Relaxed structures from a DFT study of F on C's site at the Si core of the basal 90° Shockley partial in SiC (P63mc)

They can include metastable forms and reference structures, such as a clean host or a free molecule. Learned potentials proposed many of the starting structures, and made any amorphous part.

The defect in the dipole's cell (C447FSi448, charge +2, net moment 1 μB), relaxed in r2SCAN:
896
Lattice="19.5304 -20.1947 -1.4829 17.7455 20.1947 1.5496 0 0 12.3107" pbc="T T T"
C 7.01 -2.977 -0.085
Si 5.332 -2.252 -0.103
C 19.096 -17.97 -0.028
Si 20.898 -17.346 -0.031
C 20.98 -15.452 -0.008
C 15.685 -15.423 -0.007
Si 17.462 -14.799 -0.004
Si 22.774 -14.83 -0.002
C 17.498 -12.907 0.016
C 22.813 -12.924 0.023
Si 15.737 -12.271 0.017
Si 21.041 -12.288 0.022
Si 26.388 -12.324 0.046
C 10.429 -10.411 0.025
C 15.737 -10.393 0.033
C 21.052 -10.391 0.039
Si 13.964 -9.774 0.034
Si 19.273 -9.759 0.04
Si 24.619 -9.759 0.049
C 8.649 -7.948 0.005
Si 10.421 -7.352 0.037
C 31.813 -5.322 0.035
Si 6.935 -4.849 -0.033
Si 28.23 -4.661 0.044
C 33.727 -2.812 0.003
C 28.237 -2.704 0.018
Si 31.963 -2.158 -0.005
C 26.399 -10.404 0.053
C 13.943 -7.897 0.051
C 19.254 -7.862 0.058
C 24.618 -7.836 0.063
C 29.976 -7.838 0.056
Si 15.698 -7.256 0.059
Si 21.024 -7.233 0.063
Si 26.403 -7.206 0.068
C 10.414 -5.505 0.061
C 15.648 -5.373 0.081
C 20.976 -5.337 0.08
C 26.396 -5.264 0.085
Si 12.14 -4.816 0.082
Si 17.395 -4.726 0.084
Si 22.741 -4.695 0.087
C 12.086 -2.932 0.129
C 17.283 -2.833 0.104
C 22.637 -2.795 0.107
Si 15.484 -2.218 0.117
Si 20.799 -2.184 0.103
C 15.261 -0.333 0.144
C 20.601 -0.299 0.112
Si 18.778 0.328 0.114
Si 10.321 -2.406 0.155
Si 26.379 -2.426 0.157
Si 13.43 0.279 0.193
C 9.898 -0.573 0.451
F 26.775 -0.683 1.098
C 8.309 -0.558 1.099
C 4.434 -2.873 1.448
Si 7.89 -2.39 1.441
C 2.924 -0.318 1.417
C 29.557 -0.189 1.356
Si 4.756 0.292 1.367
C 4.934 2.183 1.431
Si 6.776 2.764 1.438
Si 18.243 -17.331 1.514
C 23.654 -15.473 1.533
C 18.324 -15.44 1.532
Si 14.841 -14.763 1.536
Si 20.109 -14.812 1.535
Si 7.767 -7.345 1.537
C 7.78 -5.491 1.52
Si 2.71 -2.213 1.454
Si 34.667 -2.187 1.536
Si 29.222 -2.073 1.541
C 34.866 -0.292 1.503
Si 36.677 0.334 1.509
Si 31.385 0.393 1.453
C 31.575 2.278 1.513
Si 33.358 2.886 1.523
Si 28.179 3.019 1.539
C 6.818 4.673 1.494
Si 29.949 5.456 1.55
Si 10.433 10.423 1.546
C 15.8 12.31 1.533
C 21.1 12.287 1.534
Si 17.585 12.933 1.529
Si 22.872 12.892 1.534
Si 12.245 12.964 1.533
C 17.642 14.826 1.509
C 22.908 14.767 1.511
Si 14.102 15.481 1.51
Si 19.435 15.454 1.503
C 19.549 17.351 1.472
Si 17.807 17.996 1.476
C 14.859 -12.886 1.554
C 20.15 -12.913 1.556
C 25.487 -12.95 1.578
Si 13.094 -12.265 1.555
Si 18.383 -12.281 1.558
Si 23.711 -12.301 1.568
C 13.089 -10.402 1.569
C 18.389 -10.392 1.576
C 23.725 -10.393 1.583
Si 11.314 -9.8 1.567
Si 16.615 -9.761 1.577
Si 21.941 -9.76 1.583
Si 27.293 -9.763 1.596
C 11.304 -7.942 1.577
C 16.591 -7.872 1.595
C 21.928 -7.854 1.599
C 27.299 -7.83 1.605
Si 13.055 -7.294 1.592
Si 18.354 -7.241 1.599
Si 23.704 -7.226 1.605
Si 29.088 -7.201 1.6
C 13.022 -5.422 1.617
C 18.301 -5.353 1.618
C 23.666 -5.323 1.62
C 29.106 -5.266 1.596
Si 9.543 -4.914 1.601
Si 14.754 -4.75 1.625
Si 20.057 -4.713 1.622
Si 25.439 -4.697 1.649
Si 30.934 -4.674 1.577
C 19.945 -2.818 1.638
C 30.999 -2.764 1.551
Si 18.131 -2.2 1.642
Si 23.523 -2.149 1.626
C 23.366 -0.257 1.615
Si 21.473 0.353 1.628
C 10.511 2.084 1.646
C 15.943 2.202 1.641
C 21.257 2.236 1.625
C 26.441 2.304 1.624
Si 12.305 2.767 1.643
Si 17.702 2.841 1.628
Si 22.975 2.907 1.629
C 12.238 4.67 1.601
C 17.617 4.728 1.602
C 22.92 4.779 1.605
C 28.174 4.861 1.551
Si 8.626 5.281 1.56
Si 14.021 5.329 1.598
Si 19.377 5.371 1.598
Si 24.661 5.445 1.594
C 8.636 7.214 1.555
C 13.993 7.237 1.576
C 19.34 7.262 1.578
C 24.644 7.308 1.578
C 29.952 7.321 1.564
Si 12.205 7.857 1.568
Si 17.558 7.882 1.574
Si 22.867 7.904 1.576
Si 28.181 7.93 1.566
C 12.209 9.772 1.551
C 17.551 9.773 1.555
C 22.857 9.772 1.56
Si 15.777 10.406 1.551
Si 21.088 10.403 1.554
Si 26.398 10.387 1.565
C 9.558 -3.085 1.665
C 14.655 -2.858 1.654
C 25.38 -2.78 1.67
Si 12.869 -2.259 1.677
C 17.934 -0.315 1.652
Si 16.111 0.311 1.672
C 12.581 -0.377 1.758
Si 10.706 0.185 1.89
Si 26.791 0.592 2.231
Si 7.491 0.206 2.747
C 5.616 -0.359 2.877
Si 28.931 0.586 2.939
Si 20.898 -17.346 3.048
Si 6.935 -4.849 3.044
C 7.01 -2.977 2.993
Si 5.332 -2.252 2.975
C 32.22 -0.262 3.001
Si 2.067 0.321 2.965
Si 34.028 0.352 3.036
C 7.684 2.104 2.967
C 2.234 2.213 2.986
Si 4.053 2.824 2.979
Si 5.928 5.327 3.035
C 20.288 14.81 3.046
Si 22.07 15.425 3.041
Si 16.779 15.465 3.045
C 16.889 17.364 3.021
C 19.094 -17.969 3.052
C 20.979 -15.452 3.071
C 15.689 -15.42 3.072
Si 17.465 -14.797 3.075
Si 22.774 -14.83 3.076
C 17.499 -12.905 3.094
C 22.813 -12.924 3.101
Si 15.739 -12.269 3.096
Si 21.041 -12.289 3.1
Si 26.388 -12.324 3.124
C 10.429 -10.412 3.102
C 15.737 -10.392 3.113
C 21.052 -10.392 3.118
C 26.399 -10.404 3.131
Si 13.964 -9.774 3.112
Si 19.273 -9.759 3.119
Si 24.619 -9.759 3.127
C 8.649 -7.947 3.082
C 13.943 -7.897 3.129
C 19.253 -7.861 3.136
C 24.616 -7.838 3.141
C 29.977 -7.839 3.137
Si 10.421 -7.352 3.115
Si 15.698 -7.256 3.137
Si 21.024 -7.232 3.141
Si 26.401 -7.2 3.149
C 10.414 -5.505 3.138
C 31.815 -5.323 3.115
Si 28.186 -4.6 3.128
C 33.732 -2.813 3.082
C 28.175 -2.615 3.103
Si 31.971 -2.155 3.075
C 34.198 2.24 3.059
C 29.043 2.432 3.069
Si 9.545 2.689 3.138
Si 30.792 2.973 3.065
C 9.527 4.623 3.117
C 14.937 4.709 3.142
C 20.278 4.741 3.139
C 25.553 4.822 3.125
C 30.821 4.834 3.084
Si 11.32 5.291 3.13
Si 16.709 5.355 3.137
Si 22.025 5.396 3.138
Si 27.303 5.474 3.097
C 11.311 7.216 3.109
C 16.672 7.253 3.116
C 21.995 7.276 3.118
C 27.295 7.329 3.103
Si 9.531 7.855 3.095
Si 14.885 7.87 3.112
Si 20.217 7.891 3.114
Si 25.521 7.922 3.111
C 9.538 9.78 3.085
C 14.883 9.771 3.093
C 20.207 9.772 3.096
C 25.512 9.778 3.105
Si 13.107 10.41 3.088
Si 18.438 10.407 3.091
Si 23.738 10.393 3.097
C 13.128 12.324 3.074
C 18.457 12.302 3.071
C 23.74 12.263 3.078
Si 14.922 12.941 3.069
Si 20.234 12.922 3.069
C 14.974 14.84 3.051
C 15.649 -5.373 3.159
C 20.976 -5.335 3.157
C 26.388 -5.272 3.168
Si 12.141 -4.816 3.16
Si 17.395 -4.726 3.161
Si 22.742 -4.693 3.161
C 12.086 -2.932 3.206
C 17.285 -2.833 3.18
C 22.65 -2.786 3.167
Si 10.321 -2.406 3.232
Si 15.485 -2.218 3.194
Si 20.81 -2.184 3.171
Si 26.238 -2.109 3.242
C 15.262 -0.333 3.219
C 20.624 -0.298 3.17
Si 18.789 0.328 3.179
Si 24.059 0.377 3.241
C 13.248 2.17 3.194
C 18.612 2.217 3.168
C 23.866 2.263 3.169
Si 15.02 2.818 3.175
Si 20.357 2.856 3.162
Si 25.561 2.969 3.17
Si 13.43 0.279 3.269
C 9.898 -0.573 3.528
C 25.821 -0.254 3.468
C 8.309 -0.558 4.177
Si 4.756 0.292 4.445
C 4.434 -2.873 4.526
Si 7.89 -2.39 4.518
Si 2.71 -2.213 4.531
C 2.924 -0.317 4.495
C 29.657 -0.203 4.461
Si 31.433 0.392 4.544
C 4.934 2.183 4.509
Si 6.776 2.764 4.516
C 17.994 19.892 4.532
Si 18.244 -17.33 4.595
C 23.653 -15.473 4.611
C 18.324 -15.44 4.612
Si 14.835 -14.769 4.613
Si 20.109 -14.812 4.614
C 14.856 -12.89 4.631
C 20.149 -12.913 4.635
Si 13.093 -12.264 4.633
Si 18.383 -12.281 4.636
Si 23.711 -12.301 4.646
C 13.089 -10.402 4.648
Si 11.314 -9.8 4.644
Si 7.767 -7.345 4.615
C 7.78 -5.491 4.598
C 30.999 -2.767 4.624
Si 34.666 -2.187 4.615
Si 29.218 -2.067 4.606
C 34.858 -0.29 4.587
Si 36.675 0.335 4.59
C 31.593 2.279 4.597
Si 33.367 2.889 4.603
Si 28.177 3.041 4.618
C 6.818 4.673 4.572
C 28.18 4.878 4.628
Si 8.626 5.281 4.638
Si 29.953 5.464 4.625
C 8.636 7.214 4.633
C 29.954 7.327 4.642
Si 12.205 7.857 4.646
Si 28.181 7.93 4.644
C 12.209 9.772 4.63
C 17.551 9.773 4.633
C 22.858 9.771 4.638
Si 10.433 10.423 4.625
Si 15.777 10.406 4.629
Si 21.089 10.402 4.631
Si 26.398 10.388 4.643
C 15.8 12.31 4.611
C 21.1 12.287 4.611
Si 17.585 12.933 4.607
Si 22.872 12.892 4.612
Si 12.246 12.964 4.612
C 17.642 14.826 4.587
C 22.908 14.767 4.589
Si 14.103 15.481 4.589
Si 19.435 15.454 4.58
C 19.549 17.351 4.55
Si 17.807 17.996 4.554
C 25.486 -12.95 4.655
C 18.389 -10.392 4.654
C 23.724 -10.393 4.662
Si 16.615 -9.761 4.655
Si 21.941 -9.759 4.661
Si 27.293 -9.761 4.674
C 11.304 -7.942 4.654
C 16.591 -7.872 4.673
C 21.929 -7.853 4.677
C 27.298 -7.829 4.683
Si 13.056 -7.294 4.669
Si 18.354 -7.241 4.678
Si 23.705 -7.219 4.682
Si 29.083 -7.189 4.673
C 13.022 -5.422 4.695
C 18.301 -5.352 4.696
C 23.666 -5.314 4.698
C 29.095 -5.248 4.664
Si 9.543 -4.914 4.678
Si 14.755 -4.75 4.702
Si 20.058 -4.712 4.698
Si 25.443 -4.667 4.718
Si 30.929 -4.672 4.651
C 9.558 -3.085 4.743
C 14.656 -2.858 4.731
C 19.95 -2.816 4.711
Si 18.133 -2.199 4.717
Si 23.489 -2.161 4.729
C 17.939 -0.314 4.723
Si 16.113 0.311 4.745
Si 21.419 0.343 4.732
C 10.511 2.084 4.724
C 15.942 2.202 4.718
C 21.251 2.232 4.706
C 26.441 2.383 4.706
Si 12.305 2.767 4.72
Si 17.701 2.839 4.704
Si 22.98 2.887 4.703
C 12.238 4.67 4.678
C 17.616 4.727 4.679
C 22.922 4.765 4.677
Si 14.021 5.329 4.676
Si 19.376 5.37 4.674
Si 24.662 5.435 4.666
C 13.993 7.237 4.653
C 19.34 7.261 4.654
C 24.645 7.301 4.651
Si 17.557 7.882 4.651
Si 22.868 7.902 4.652
C 25.353 -2.767 4.757
Si 12.87 -2.259 4.754
C 12.581 -0.377 4.835
C 23.219 -0.28 4.758
Si 10.706 0.185 4.967
Si 26.621 0.541 4.998
Si 7.492 0.206 5.825
Si 28.826 0.559 5.912
C 5.617 -0.359 5.955
Si 2.067 0.321 6.043
C 7.684 2.104 6.045
C 19.095 -17.97 6.131
Si 20.898 -17.346 6.126
C 20.979 -15.452 6.149
C 15.683 -15.423 6.15
Si 6.935 -4.849 6.122
C 7.01 -2.977 6.07
Si 5.332 -2.252 6.053
C 32.213 -0.265 6.105
Si 34.03 0.354 6.129
C 2.234 2.213 6.065
C 34.198 2.241 6.143
C 29.011 2.397 6.136
Si 4.053 2.824 6.057
Si 30.772 2.955 6.135
Si 5.928 5.327 6.112
C 18.457 12.302 6.149
Si 14.922 12.941 6.147
Si 20.234 12.922 6.146
C 14.975 14.84 6.13
C 20.288 14.81 6.124
Si 22.07 15.425 6.119
Si 16.779 15.465 6.123
C 16.889 17.365 6.1
Si 17.462 -14.798 6.153
Si 22.774 -14.83 6.154
C 17.497 -12.907 6.172
C 22.812 -12.924 6.179
Si 15.736 -12.272 6.174
Si 21.041 -12.288 6.178
Si 26.388 -12.323 6.202
C 10.429 -10.411 6.18
C 15.736 -10.394 6.19
C 21.052 -10.392 6.196
C 26.399 -10.403 6.209
Si 13.964 -9.774 6.19
Si 19.272 -9.76 6.197
Si 24.619 -9.756 6.204
C 8.649 -7.948 6.16
C 13.943 -7.897 6.207
C 19.252 -7.862 6.214
C 24.616 -7.835 6.218
C 29.975 -7.834 6.211
Si 10.421 -7.352 6.192
Si 15.698 -7.255 6.215
Si 21.022 -7.233 6.218
Si 26.4 -7.194 6.224
C 10.414 -5.505 6.216
C 15.649 -5.372 6.237
C 20.972 -5.338 6.235
C 26.385 -5.268 6.242
C 31.812 -5.321 6.192
Si 12.141 -4.816 6.237
Si 17.396 -4.725 6.239
Si 22.737 -4.698 6.242
Si 28.179 -4.597 6.198
C 33.728 -2.811 6.16
C 28.165 -2.613 6.172
Si 31.963 -2.159 6.152
C 18.606 2.217 6.247
C 23.867 2.265 6.247
Si 9.545 2.689 6.215
Si 20.351 2.858 6.239
Si 25.564 2.982 6.233
C 9.527 4.623 6.195
C 14.937 4.709 6.22
C 20.276 4.742 6.216
C 25.547 4.835 6.208
C 30.811 4.821 6.159
Si 11.32 5.291 6.208
Si 16.708 5.355 6.214
Si 22.026 5.392 6.211
Si 27.301 5.478 6.174
C 11.311 7.216 6.187
C 16.672 7.253 6.193
C 21.996 7.273 6.193
C 27.295 7.331 6.182
Si 9.531 7.855 6.173
Si 14.885 7.871 6.189
Si 20.218 7.89 6.19
Si 25.52 7.921 6.188
C 9.538 9.78 6.163
C 14.883 9.771 6.171
C 20.208 9.771 6.173
C 25.511 9.777 6.181
Si 13.107 10.41 6.166
Si 18.438 10.406 6.168
Si 23.738 10.393 6.174
C 13.128 12.325 6.152
C 23.74 12.264 6.156
C 12.086 -2.932 6.284
C 17.287 -2.832 6.257
C 22.627 -2.8 6.264
Si 10.322 -2.406 6.31
Si 15.486 -2.217 6.271
Si 20.794 -2.186 6.257
Si 26.226 -2.098 6.294
C 15.263 -0.333 6.295
C 20.578 -0.302 6.266
Si 13.43 0.279 6.346
Si 18.768 0.326 6.265
Si 24.022 0.379 6.312
C 13.248 2.17 6.271
Si 15.02 2.818 6.253
C 25.827 -0.231 6.464
C 9.898 -0.573 6.606
C 8.31 -0.558 7.255
C 29.521 -0.197 7.519
Si 4.756 0.292 7.522
C 4.434 -2.874 7.604
Si 7.891 -2.39 7.596
Si 2.711 -2.213 7.609
C 2.925 -0.318 7.572
Si 31.395 0.407 7.622
C 4.934 2.183 7.587
Si 6.777 2.764 7.593
C 6.818 4.673 7.649
C 19.549 17.351 7.628
Si 17.807 17.996 7.632
C 17.994 19.893 7.61
Si 18.24 -17.331 7.672
C 23.654 -15.473 7.688
C 18.322 -15.442 7.689
Si 14.831 -14.773 7.692
Si 20.108 -14.813 7.691
C 14.854 -12.894 7.709
C 20.148 -12.913 7.713
C 25.486 -12.95 7.733
Si 13.091 -12.266 7.711
Si 18.382 -12.282 7.714
Si 23.711 -12.301 7.723
C 13.088 -10.403 7.725
C 18.389 -10.393 7.732
C 23.725 -10.393 7.739
Si 11.314 -9.8 7.722
Si 16.614 -9.762 7.733
Si 21.942 -9.758 7.738
C 11.304 -7.942 7.732
Si 7.767 -7.345 7.692
Si 13.056 -7.294 7.747
Si 29.083 -7.189 7.748
C 7.78 -5.492 7.675
C 29.093 -5.247 7.738
Si 30.924 -4.67 7.726
C 30.984 -2.757 7.699
Si 34.665 -2.187 7.692
Si 29.19 -2.081 7.678
C 34.862 -0.291 7.669
Si 36.677 0.335 7.67
C 31.571 2.281 7.675
Si 33.359 2.889 7.682
Si 28.168 3.028 7.685
C 28.176 4.867 7.704
Si 8.626 5.281 7.716
Si 24.657 5.445 7.743
Si 29.948 5.459 7.701
C 8.635 7.213 7.71
C 13.993 7.237 7.731
C 19.34 7.262 7.732
C 24.642 7.308 7.729
C 29.953 7.322 7.719
Si 12.205 7.858 7.724
Si 17.557 7.882 7.729
Si 22.867 7.906 7.728
Si 28.18 7.931 7.721
C 12.208 9.773 7.707
C 17.551 9.773 7.711
C 22.857 9.773 7.714
Si 10.432 10.426 7.701
Si 15.777 10.406 7.706
Si 21.088 10.403 7.709
Si 26.397 10.386 7.72
C 15.8 12.31 7.688
C 21.1 12.287 7.689
Si 17.585 12.933 7.684
Si 22.872 12.892 7.69
Si 12.244 12.966 7.689
C 17.643 14.826 7.665
C 22.908 14.767 7.667
Si 14.1 15.481 7.666
Si 19.435 15.454 7.658
Si 27.292 -9.76 7.751
C 16.591 -7.873 7.751
C 21.93 -7.851 7.754
C 27.297 -7.827 7.759
Si 18.353 -7.242 7.755
Si 23.706 -7.217 7.759
C 13.022 -5.421 7.772
C 18.3 -5.353 7.775
C 23.669 -5.312 7.777
Si 9.543 -4.914 7.756
Si 14.755 -4.749 7.78
Si 20.056 -4.714 7.778
Si 25.445 -4.659 7.786
C 9.558 -3.085 7.82
C 14.657 -2.857 7.809
C 19.943 -2.819 7.796
C 25.357 -2.752 7.834
Si 12.87 -2.259 7.832
Si 18.128 -2.199 7.799
Si 23.486 -2.161 7.808
C 17.922 -0.314 7.807
C 23.208 -0.28 7.831
Si 16.106 0.31 7.826
Si 21.401 0.345 7.808
C 10.511 2.084 7.802
C 15.939 2.203 7.796
C 21.247 2.234 7.781
C 26.431 2.391 7.782
Si 12.305 2.767 7.798
Si 17.698 2.841 7.782
Si 22.975 2.893 7.776
C 12.238 4.67 7.756
C 17.615 4.728 7.757
C 22.919 4.77 7.752
Si 14.021 5.329 7.753
Si 19.375 5.372 7.751
C 12.582 -0.377 7.913
Si 10.707 0.185 8.045
Si 26.533 0.567 7.99
Si 7.492 0.206 8.902
C 5.617 -0.36 9.033
C 7.011 -2.977 9.148
Si 5.332 -2.252 9.13
Si 2.069 0.321 9.12
Si 28.863 0.567 9.058
C 7.684 2.104 9.123
C 2.235 2.212 9.142
Si 4.053 2.824 9.134
C 19.094 -17.97 9.206
Si 20.898 -17.346 9.203
C 20.979 -15.452 9.226
C 15.68 -15.426 9.227
Si 17.46 -14.8 9.231
Si 22.774 -14.83 9.231
C 17.496 -12.908 9.249
C 8.649 -7.948 9.237
Si 6.935 -4.849 9.2
C 33.724 -2.81 9.235
Si 31.959 -2.158 9.225
C 32.188 -0.263 9.172
Si 34.018 0.353 9.2
C 34.191 2.239 9.219
C 28.988 2.391 9.218
Si 30.764 2.954 9.22
C 30.803 4.817 9.238
Si 5.929 5.327 9.19
Si 9.531 7.855 9.249
C 9.537 9.78 9.239
C 14.883 9.771 9.248
Si 13.107 10.41 9.243
Si 18.437 10.407 9.246
C 13.128 12.325 9.228
C 18.457 12.302 9.227
C 23.74 12.263 9.234
Si 14.922 12.942 9.224
Si 20.234 12.922 9.224
C 14.975 14.841 9.206
C 20.288 14.81 9.202
Si 22.07 15.425 9.197
Si 16.779 15.465 9.2
C 16.888 17.365 9.177
C 22.812 -12.924 9.256
Si 15.735 -12.273 9.252
Si 21.041 -12.288 9.255
Si 26.388 -12.324 9.279
C 10.429 -10.412 9.258
C 15.736 -10.395 9.268
C 21.052 -10.391 9.273
C 26.399 -10.403 9.286
Si 13.964 -9.775 9.268
Si 19.273 -9.759 9.274
Si 24.619 -9.757 9.282
C 13.943 -7.898 9.284
C 19.254 -7.861 9.291
C 24.617 -7.835 9.296
C 29.977 -7.84 9.284
Si 10.421 -7.352 9.27
Si 15.698 -7.256 9.292
Si 21.024 -7.232 9.295
Si 26.4 -7.198 9.3
C 10.414 -5.505 9.293
C 15.648 -5.373 9.314
C 20.975 -5.336 9.314
C 26.386 -5.263 9.316
C 31.813 -5.321 9.265
Si 12.141 -4.816 9.315
Si 17.395 -4.725 9.317
Si 22.74 -4.693 9.319
Si 28.184 -4.606 9.276
C 17.284 -2.832 9.338
C 22.637 -2.795 9.349
C 28.169 -2.625 9.252
Si 20.793 -2.183 9.338
C 20.569 -0.3 9.343
Si 18.762 0.327 9.343
C 13.247 2.17 9.35
C 18.604 2.218 9.324
C 23.859 2.274 9.319
Si 9.545 2.689 9.293
Si 15.019 2.818 9.331
Si 20.348 2.861 9.315
Si 25.554 2.997 9.319
C 9.528 4.623 9.272
C 14.937 4.709 9.298
C 20.275 4.744 9.293
C 25.542 4.844 9.281
Si 11.32 5.291 9.286
Si 16.709 5.355 9.292
Si 22.023 5.401 9.285
Si 27.298 5.477 9.251
C 11.311 7.216 9.264
C 16.673 7.253 9.271
C 21.995 7.279 9.269
C 27.295 7.331 9.258
Si 14.885 7.871 9.267
Si 20.217 7.892 9.268
Si 25.519 7.921 9.266
C 20.207 9.773 9.251
C 25.511 9.777 9.26
Si 23.737 10.393 9.252
C 12.086 -2.932 9.361
Si 10.322 -2.406 9.387
Si 15.484 -2.217 9.35
Si 26.254 -2.084 9.357
C 15.261 -0.332 9.377
Si 13.429 0.279 9.425
Si 24.013 0.39 9.36
C 25.865 -0.217 9.507
C 9.898 -0.573 9.683
C 8.31 -0.558 10.332
C 2.926 -0.318 10.649
C 29.532 -0.203 10.615
Si 4.757 0.292 10.6
Si 18.241 -17.332 10.748
C 4.434 -2.874 10.681
Si 7.891 -2.39 10.673
Si 2.711 -2.213 10.687
Si 29.211 -2.09 10.747
C 34.859 -0.292 10.739
Si 36.675 0.334 10.743
Si 31.381 0.394 10.707
C 4.935 2.183 10.664
Si 6.777 2.764 10.671
C 6.818 4.673 10.727
C 17.642 14.826 10.742
C 22.908 14.767 10.744
Si 14.1 15.482 10.741
Si 19.435 15.454 10.736
C 19.549 17.351 10.706
Si 17.807 17.996 10.71
C 17.997 19.892 10.687
C 23.654 -15.473 10.766
C 18.323 -15.442 10.765
Si 14.829 -14.775 10.77
Si 20.108 -14.813 10.768
C 14.853 -12.895 10.787
C 20.149 -12.913 10.79
C 25.487 -12.95 10.81
Si 13.091 -12.267 10.789
Si 18.382 -12.281 10.791
Si 23.711 -12.301 10.801
C 13.088 -10.404 10.803
C 18.389 -10.393 10.809
C 23.725 -10.393 10.816
Si 11.314 -9.801 10.8
Si 16.614 -9.762 10.809
Si 21.943 -9.758 10.816
Si 27.292 -9.764 10.828
C 11.303 -7.942 10.81
C 16.591 -7.873 10.828
C 21.932 -7.848 10.832
C 27.299 -7.83 10.835
Si 7.767 -7.345 10.77
Si 13.055 -7.294 10.825
Si 18.354 -7.241 10.833
Si 23.71 -7.218 10.837
Si 29.089 -7.203 10.821
C 7.78 -5.492 10.753
C 29.106 -5.271 10.806
Si 9.543 -4.914 10.834
Si 30.933 -4.677 10.802
C 30.992 -2.766 10.775
Si 34.663 -2.187 10.769
C 31.567 2.274 10.751
Si 22.965 2.918 10.846
Si 33.354 2.885 10.76
Si 28.146 3.03 10.775
C 12.238 4.67 10.834
C 17.616 4.728 10.836
C 22.916 4.786 10.825
C 28.172 4.87 10.782
Si 8.626 5.281 10.793
Si 14.021 5.329 10.831
Si 19.377 5.372 10.83
Si 24.662 5.442 10.827
Si 29.943 5.457 10.782
C 8.635 7.214 10.788
C 13.993 7.237 10.809
C 19.341 7.262 10.81
C 24.646 7.306 10.811
C 29.952 7.321 10.797
Si 12.205 7.857 10.801
Si 17.558 7.882 10.807
Si 22.868 7.903 10.808
Si 28.18 7.93 10.799
C 12.209 9.772 10.784
C 17.551 9.773 10.788
C 22.857 9.771 10.793
Si 10.433 10.423 10.776
Si 15.777 10.406 10.784
Si 21.088 10.402 10.787
Si 26.397 10.387 10.798
C 15.8 12.31 10.766
C 21.1 12.287 10.767
Si 17.585 12.933 10.762
Si 22.872 12.892 10.767
Si 12.245 12.964 10.764
C 13.022 -5.422 10.85
C 18.3 -5.353 10.852
C 23.675 -5.304 10.855
Si 14.754 -4.75 10.858
Si 20.057 -4.713 10.856
Si 25.453 -4.676 10.859
C 9.559 -3.085 10.898
C 14.656 -2.858 10.887
C 19.943 -2.818 10.875
C 25.392 -2.711 10.921
Si 12.869 -2.259 10.91
Si 18.128 -2.199 10.877
Si 23.485 -2.139 10.893
C 17.929 -0.314 10.89
C 23.204 -0.266 10.884
Si 16.109 0.311 10.907
Si 21.405 0.35 10.874
C 10.511 2.084 10.879
C 15.941 2.203 10.875
C 21.245 2.239 10.854
C 26.408 2.417 10.854
Si 12.305 2.767 10.876
Si 17.7 2.841 10.861
C 12.581 -0.377 10.992
Si 10.706 0.185 11.123
Si 26.356 0.579 11.178
Si 7.492 0.206 11.98
C 5.617 -0.36 12.111
Si 28.731 0.549 12.106
C 32.206 -0.266 12.243
Si 2.068 0.321 12.197
C 7.684 2.104 12.2
C 2.235 2.212 12.219
Si 4.053 2.824 12.212
Si 34.023 0.35 12.274
Si 24.106 0.495 12.328
C 34.194 2.238 12.293
C 28.982 2.382 12.285
Si 30.753 2.943 12.294
C 30.801 4.812 12.315
Si 5.929 5.327 12.267
Si 27.302 5.478 12.332
C 11.311 7.216 12.342
C 16.673 7.253 12.349
C 27.297 7.331 12.337
Si 9.531 7.855 12.327
Si 14.885 7.871 12.345
Si 20.218 7.891 12.347
Si 25.521 7.922 12.346
C 9.538 9.78 12.317
C 14.883 9.771 12.326
C 20.207 9.772 12.329
C 25.512 9.778 12.338
Si 13.106 10.41 12.321
Si 18.438 10.407 12.324
Si 23.738 10.393 12.33
C 13.127 12.325 12.306
C 18.457 12.302 12.304
C 23.74 12.263 12.311
Si 14.921 12.942 12.302
Si 20.234 12.922 12.302
C 14.974 14.841 12.284
C 20.288 14.81 12.279
Si 22.07 15.425 12.275
Si 16.778 15.465 12.278
C 16.887 17.365 12.254
C 13.248 2.17 12.427
C 18.61 2.218 12.403
C 23.837 2.341 12.391
Si 9.545 2.689 12.371
Si 15.02 2.818 12.409
Si 20.355 2.861 12.394
Si 25.558 2.987 12.399
C 9.528 4.623 12.35
C 14.937 4.709 12.376
C 20.278 4.743 12.373
C 25.552 4.838 12.378
Si 11.32 5.291 12.363
Si 16.709 5.355 12.37
Si 22.026 5.398 12.369
C 21.996 7.277 12.35
C 17.996 19.892 13.763
